F dopant at the O site of amorphous Ga-Zn-O with cation ratio Ga:Zn = 5:1, charge state +1, fluoride ion, F–Ga bond lengths 1.86 and 1.99 Å by DFT (r2SCAN) (remark: a learned potential made the glass; it settled at another place or with other bonds) => highest harmonic wavenumber of the defect's atoms, with the host held 512 cm-1, Bader charge of that F -0.79 e
GaF3(s) (R-3c), etch reaction GaF3(s) + CH3SH(g) → GaF2(SCH3)(g) + HF(g) by r2SCAN+rVV10 => overall reaction energy per atom removed 2.62 eV
bare θ-TaN(0001), ending in Ta, ordered monolayer of the phosphonic acid C18H39O3P (R-PO(OH)2 → RPO3H* + ½ H2, R = octadecyl), 3.36 molecules per nm², 1 per cell by r2SCAN+rVV10 on rev-vdW-DF2 geometries (remark: this kind of calculation missed its lab check; such changes were mostly too negative; a packing that reacted further is lower, so the layer may not last) => change in work function on coating -3.18 eV
dissociation of adsorbed CF4 into adsorbed CF3 and F on W(110) by rev-vdW-DF2 => C-F distance in the transition state (breaking bond) 1.90 Å, magnitude of the transition state's imaginary frequency (rigid slab) 398 cm-1, net Bader charge on the adsorbate in the transition state -0.39 e, zero-point correction to the forward barrier -0.08 eV
Si2H6* on Si-terminated tetragonal MoSi2(112) with I* preadsorbed at 5.6 nm⁻², slab cell with a surface area of 1.24 nm² by rev-vdW-DF2 (remark: this method missed its lab check on clean surfaces; the surface itself rearranges; the search may have missed a lower arrangement of the layer) => adsorption energy (negative if bound) -0.34 eV, change in adsorption energy from the clean surface (positive if weaker) 0.05 eV
hydroxylated monoclinic HfO2(-111), with 2.3 terminal OH and 2.3 bridging OH per nm², O atom (bonded to C, and to Hf of the surface; accepting an H bond from O) of intact adsorbed 2,2,6,6-tetramethyl-3,5-heptanedione (enol), coverage 0.57 per nm² by HSE06 ΔSCF on r2SCAN+rVV10 geometries (remark: its lab check passed, but had no case like this; at best metastable, as a reacted form is lower) => core-level O 1s binding energy (from the vacuum level of the adsorbate-free surface, calibrated to one measured line) 537.32 eV, core-level O 1s binding-energy shift (relative to the substrate's own line) 2.13 eV
MoO2I2(ads) → MoO2I(ads) + I(ads) on Mo(321) at a CO precoverage of 7.2 nm⁻², slab cell with a surface area of 1.11 nm² by harmonic transition-state theory on rev-vdW-DF2 (remark: this method missed its lab check on clean surfaces' barriers; the layer rearranges into a higher form than its reference, and a lower one may exist; it may split as it lands; the saddle has no imaginary mode on a rigid slab; the surface itself rearranges; may be too fast, as any rise to the separated fragments isn't counted) => log10 of the forward rate constant in s⁻¹ (200 °C) 11.3, log10 of the forward rate constant in s⁻¹ (300 °C) 11.4, log10 of the forward rate constant in s⁻¹ (400 °C) 11.6
a single Al adatom on monolayer MoS2 under 3% of biaxial tension by transition-state theory on HSE06//r2SCAN+rVV10 with r2SCAN+rVV10's prefactor (remark: the same calculation in r2SCAN+rVV10 missed its lab check on barriers; the program warned about an electronic state; may depend on the cell and k-mesh) => rate per path of hopping in the easiest direction (25 °C) 1.3e+08 s⁻¹, rate per path of hopping in the easiest direction (100 °C) 1.1e+09 s⁻¹, rate per path of hopping in the easiest direction (250 °C) 1.2e+10 s⁻¹, rate per path of hopping in the easiest direction (400 °C) 4.3e+10 s⁻¹